crystal, symmetry, case, theory, remark, magnetization M [μ_B/atom]
NbV4Mn5 (110), "P4/mmm, no. 123", 6.1 Å thick, PBEsol, doubtful, 0.29